Computed values

formula & symmetry & system & method & remark & result \\
\hline
Ge(100)-(2×1), with one OH and one H on each dimer, and every OH on the same side of the row & - & band of the Ge-O stretch of O bonded to Ge and Hf (mixed with the Hf-O stretch of O bonded to Ge and Hf; one mode per cell) at the reacting site after the step O-H* + HfCl4 → O-HfCl3* + HCl, 1.3 nm² cell & DFT (PBEsol) & not checked against measurements; the product may have lower forms; rough, from few k-points & in-plane IR intensity per cell (x + y) 25 km/mol \\
amorphous In-Ga-Zn oxide (In:Ga:Zn = 5:1:3) & - & O atom (bonded to 1 In and 3 Zn at 1.98 to 2.16 Å), defect-free, quenched sample 1 & HSE06 on r2SCAN geometries & such values missed their lab check; a learned potential made the glass; the sign means little, as η is near 1 & electric quadrupole coupling constant C_Q of the O-17 nucleus 1.85 MHz \\
clean Si0.75Ge0.25(001)-2×1, strained to the lattice of Si (−1.0%) & - & reaction SiH3CH3(g) → SiH2CH3* + H* (dissociative adsorption) at the two atoms of one dimer (bare Ge and bare Ge), 2.36 nm² cell & r2SCAN+rVV10 & this method missed its lab check on barriers; one random arrangement of the alloy & activation energy with respect to the adsorbed reactant 0.63 eV; TS energy vs. separated reactants 0.08 eV; energy barrier of the reverse step 1.76 eV; effective energy barrier (largest climb from any state to any later state on the path) 0.63 eV \\
C at the asymmetric 70° grain boundary (10 -6 -4 1)/(8 -6 -2 -9) in hcp Ru & - & lowest arrangement found, 1.99 solute atoms per nm² & PBEsol + Landauer transport & the same calculation in r2SCAN missed its lab check on pure metals' clean boundaries; the solute changed the boundary's structure; a lower structure may exist & ΔγGB (specific resistance change from the clean GB) -0.027 fΩ m²; ASR (area-specific resistance) 0.736 fΩ m²; 1 − T̄ for electrons incident from the (10 -6 -4 1) grain (T̄ = mean transmission probability) 50.6 %; 1 − T̄ for electrons incident from the (8 -6 -2 -9) grain (T̄ = mean transmission probability) 56.6 %; Landauer conductance per unit area 0.7287 ×10¹⁵ S/m² \\
amorphous HfO2 with 6.7 OH groups/nm² & - & N atom (bonded to 2 C and Hf, and to Hf of the surface) of intact adsorbed Hf(NMe2)4, surface coverage 0.84 nm⁻² & HSE06 ΔSCF on r2SCAN+rVV10 geometries & its lab check passed, but had no case like this; one small patch, and a learned potential made the glass; at best metastable, as a reacted form is lower; a bond of the surface opens & binding energy Eb of the nitrogen 1s level with respect to the vacuum level of the surface without adsorbates (calibrated to one measured line) 403.01 eV \\
interstitial O in amorphous In-Ga-Zn oxide (In:Ga:Zn = 1:3:6) & - & charge 0, as a peroxide ion, with O bonded to Ga at 1.95 Å, Zn at 2.00 Å, Zn at 2.23 Å, and O bonded to In at 2.31 Å, In at 2.36 Å & r2SCAN meta-GGA & a learned potential made the glass & d(O–O) 1.494 Å; highest harmonic LVM wavenumber of the defect in a rigid host 831 cm^-1; avg. Bader charge per atom of that O -0.72 e \\
tetragonal LaSi2 & #141 & V_La & r2SCAN + transition-state theory with r2SCAN vibrations & this method missed its lab check on diffusion in compounds; a lower path may exist & log10(D_defect,c / cm² s⁻¹) at 300 °C -28.3 \\
otherwise hydrogen-terminated Si(110) surface & - & reaction SiH3* + H* → SiH2* + H2(g) (elimination from an adsorbed fragment; the group's H leaves with the other site's H) at two bonded surface atoms (Si-SiH3 and Si-H), 1.25 nm² slab cell & rev-vdW-DF2//r2SCAN+rVV10 & not checked against measurements; the path's product lies well above the lowest & activation energy of the reverse reaction starting from the adsorbed products 0.23 eV \\
Mo(110), with half a layer of O in threefold hollows (2×1) & - & surface Mo atom (bonded to O and 10 Mo, and to C of the adsorbate; 1.2 Å below the adsorbate-free surface's top heavy atom) beside intact adsorbed CO2, coverage 0.89 per nm² & r2SCAN ΔSCF on r2SCAN+rVV10 geometries & - & Mo 3d5/2 binding energy (referenced to the Fermi level, calibrated to one measured line) 227.90 eV; Mo 3d5/2 BE shift from the substrate signal 0.00 eV; Mo 3d5/2 XPS shift due to initial-state effects, measured from the substrate's own peak 0.06 eV; screening component of the substrate-referenced molybdenum 3d5/2 binding-energy shift -0.06 eV \\
initially pristine α-Al2O3(0001) after substitution of 2 F for each of 0.7 O atoms per nm² & - & reaction O(surface) + 2 HF(g) → 2 F(surface) + H2O(g), lateral cell area of 1.37 nm² & HSE06//r2SCAN+rVV10 & not checked against measurements & average reaction energy from zero to this coverage -2.43 eV \\
Si–O bond cleavage in Si(OH)3-OH by H3PO4 with H3O⁺ in aqueous solution & - & reactants plus 3 explicit H2O, preformed etchant complex conc. 1 M, associative mechanism & ωB97M-V/SMD//B3LYP-D4 & this method missed its lab check & electronic energy of the pre-reaction complex with respect to the separated reactants -45.8 kJ/mol; electronic energy of the first transition state (Si-O bond formation) relative to the separated reactants 3.1 kJ/mol; electronic energy of the intermediate adduct with respect to the isolated reactants -23.8 kJ/mol; electronic energy of the second transition state (Si–O bond breaking) with respect to the isolated reactants -20.6 kJ/mol; ΔEel(separated reactants → product complex) -46.7 kJ/mol \\
H-terminated Si0.5Ge0.5(001)-(2×1) at the in-plane lattice parameter of Si (−2.0% strain) & - & reaction Ge2H6(g) + H* → GeH3* + GeH4(g) (exchange with a surface group; the molecule's Ge atom gives one of its own H atoms to the leaving group, and takes the surface's) at a surface Si atom, 2.36 nm² slab cell & transition-state theory on RPBE//r2SCAN+rVV10 & not checked against measurements; a lower path may exist; one random arrangement of the alloy & log₁₀ of the rate of crossing the barrier from the gas, per free site, in s⁻¹, at p = 1 Torr and T = 400 °C -11.2; log₁₀ of the rate of crossing the barrier from the gas, per free site, in s⁻¹, at p = 1 Torr and T = 600 °C -7.9; log₁₀ of the rate of crossing the barrier from the gas, per free site, in s⁻¹, at p = 1 Torr and T = 800 °C -5.9; log₁₀ of the rate of crossing the barrier from the gas, per free site, in s⁻¹, at p = 1 Torr and T = 1000 °C -4.4 \\
beta-Ga2O3 & C2/m & Hf on Ga's site next to N on O's site, charge 0, at a 4-fold site of O and a 6-fold site of Ga, C1 symmetry, atom: the defect's N, with 3 Ga and 1 Hf as neighbours & r2SCAN meta-GGA & - & Einstein wavenumber ν̃_E in the stiffest direction with the remaining atoms held fixed 787 cm^-1; single-atom vibrational frequency along the axis of intermediate stiffness with all other atoms frozen 607 cm^-1; lowest vibrational wavenumber from the single-atom partial Hessian (all other atoms frozen) 543 cm^-1 \\
the gas-phase dissociative ionization e⁻ + GeHMeCl → GeHCl + CH3⁺ + 2 e⁻ & - & - & CCSD(T)//ωB97X-D3(BJ) & not checked against measurements & Eth (thermochemical, 0 K) 11.56 eV \\
cubic In2O3 (Ia-3) doped with 1.9×10²¹ cm⁻³ Si (6.25% of the In sites) & - & charge-neutral periodic doping, site bonded to 6 oxygen atoms, cell fixed to the undoped r2SCAN lattice, dopant site symmetry -3, no spin-orbit interaction & LAK on r2SCAN geometries & the same calculation in HSE06 missed its lab check; another form is close in energy, and other methods may prefer it & Burstein–Moss shift of the undoped host at the same electron concentration in the rigid-band approximation 1.680 eV; rigid-band electron optical effective mass of the undoped host at equal carrier density 0.463 m_e; bare plasma frequency ωp of the pristine host under rigid-band n-type doping to the same carrier density 2.39 eV \\
α-cristobalite SiO2(101) surface with 4.9 single silanol groups per nm² & - & Sn atom (in C6H20HfN3O3Sn; bonded to O and 3 N) of the adsorbed product of the step Hf-O-H* + Sn(NMe2)4 → Hf-O-Sn(NMe2)3* + HNMe2 (earlier: HfCl4 binds at O-H and loses Cl as HCl, then H2O replaces the grafted group's Cl with OH, releasing HCl (three times)), surface coverage 0.61 nm⁻² & r2SCAN+rVV10 & the product may have lower forms & bonded Sn–O distance 1.97 Å; minimum bond distance r_min(Sn–N) 2.00 Å; maximum Sn–N bond length 2.11 Å; height above the topmost non-hydrogen atom of the adsorbate-free surface 2.8 Å \\
CH3C(CH3)NH on the (111) surface of rhodium & - & - & rev-vdW-DF2 & - & shortest adsorbate-to-substrate C–Rh bond distance 2.10 Å; shortest adsorbate-to-substrate N–Rh bond distance 2.07 Å; d(C–C) in the adsorbate 1.52 Å; intra-adsorbate C–N bond length 1.45 Å \\
bare Cu(111) & - & reaction Ru(EtCp)(dmpd) → C14H19Ru* + H* (by C-H scission; Ru(EtCp)(dmpd) = (2,4-dimethylpentadienyl)(ethylcyclopentadienyl)ruthenium), 0.88 nm² cell & optB88-vdW//r2SCAN+rVV10 & r2SCAN+rVV10 missed its lab check on barriers; crowded by its periodic images & energy barrier with respect to the adsorbed state 1.34 eV; apparent activation energy relative to the separated reactants 0.19 eV \\
gaseous ScF & - & name: scandium monofluoride & ωB97X-D3(BJ) & - & q_Hirshfeld(Sc) 0.32 e; q_Hirshfeld(F) -0.32 e \\
the reaction TaCl* + H* → Ta* + HCl* on Al-terminated Al3Ta(110) & - & - & RPBE//rev-vdW-DF2 & this method puts whole depositions too far uphill & ΔEr (each adsorbed species calculated separately) 2.05 eV \\
a Si dangling bond (backed by three C) near the interface of Al2O3 on 4H-SiC(0001) & - & 0.8 Å into the 4H-SiC from interface 1, the Si face, (0001), of 4H-SiC against Al2O3, total charge 0, reaction: Si-H → bare Si + H in a nearby bond & HISS & one path at one site in one model; the bonds that change differ from those named; the same calculation in HSE06 missed its lab check & activation barrier in the forward direction 4.44 eV; ETS − EFS 0.40 eV; ΔE_rxn 4.03 eV \\
the gas-phase dissociative electron attachment e⁻ + C7F8 → C7F7⁻ (SMILES F[C](F)c1c(F)c(F)c(F)c(F)c1F) + F & - & parent molecule: octafluorotoluene & ωB97M-V//ωB97X-D3(BJ) & not checked against measurements & Eth (thermochemical, 0 K) 3.39 eV \\
splitting of CH2OH* into CH2* and OH* on the tetragonal WSi2(112) surface with silicon as the outermost layer & - & - & optB88-vdW//rev-vdW-DF2 & the same calculation in rev-vdW-DF2 missed its lab check & forward barrier Ea,fwd, referenced to the adsorbed reactant 0.88 eV \\
gaseous InFCl & - & name: chlorofluoroindium & ωB97X-D3(BJ) & - & energy of zero-point vibrations 0.064 eV \\